LuTlS2 (R-3m): calculated and measured properties

Lattice constant a. Measurements give 3.98 Å (alpha-NaFeO2 type). Calculations give 3.871 Å with DFT (PBEsol), 3.929 Å with DFT (r2SCAN) and 3.955 Å with hybrid DFT (HSE06).

Lattice constant c. Experiment gives 22.59 Å (alpha-NaFeO2 type). Calculations give 22.53 Å with DFT (r2SCAN), 22.59 Å with hybrid DFT (HSE06) and 22.17 Å with DFT (PBEsol).